Simulation summary

low-density non-crystalline InGaZnO4 (mass density 4.75 g/cm³), In atom (bonded to 5 O; 3.77 Å from the defect) at interstitial H (charge -1; as a hydroxyl; nearest metals Zn at 2.6 Å, Zn at 2.7 Å, In at 3.0 Å, Ga at 3.5 Å and In at 3.8 Å)
functional: r²SCAN
remark: not checked against measurements; a learned potential made the glass; the structure isn't a minimum in HSE06; metals trap two of the electrons, and in HSE06 such forms are almost never as stable as charge +1; includes a lasting rearrangement of the glass; without the cell's charged background, about 0.2 eV higher per unit of positive charge; with the core hole its sign may differ
initial-state In 1s binding-energy shift (relative to its element's mean in the defect-free film): 0.24 eV
initial-state In 1s binding-energy shift (relative to the same atom without the defect): 0.40 eV

a-SiO2-coated a-InGaZnO4 (model structure 2), Ga atom (bonded to 5 O at 1.85 to 2.13 Å; 2.7 Å from the defect's centre; 4.3 Å into the amorphous InGaZnO4 from the interface) at an O vacancy with added F (charge +1; 1.9 Å into the amorphous InGaZnO4 from the interface) in a stack
functional: r²SCAN ΔSCF on HSE06 geometries
remark: atoms' shifts narrowly missed their lab check; one small model of the interface
core-level Ga 2p binding-energy shift (relative to the mean line inside the amorphous InGaZnO4 without the defect): 0.73 eV

cassiterite (SnO2), substitutional chromium on the tin site (CrSn), net magnetization 1 μB (q = +1), 2 μB (q = 0)
functional: DD-r²SCAN
remark: the spin is unsure; such values missed their lab check
emission width at 0 K (electron capture at charge +1): 0.53 eV

silanol-terminated SiO2 (α-cristobalite, (101) face) with 4.9 single ≡Si–OH sites per nm², Si atom (in C8H23OSb2Si2; bonded to 3 C and Sb; one of 2 alike) of the adsorbed product of the step O-Sb(OEt)2* + Sb(SiMe3)3 → O-Sb(OEt)(Sb(SiMe3)2)* + SiMe3(OEt) (earlier: Sb(OEt)3 binds at O-H and loses OEt as EtOH), θ = 0.61 nm⁻²
functional: HSE06 ΔSCF on r²SCAN+rVV10 geometries
remark: its lab check passed, but had no case like this; the product may have lower forms; less sure, as electrons probably drifted into a level that the hole pulls down
core-level Si 2p3/2 binding energy (from the vacuum level of the adsorbate-free surface, calibrated to one measured line): 105.75 eV
core-level Si 2p3/2 binding-energy shift (relative to the substrate's own line): -2.95 eV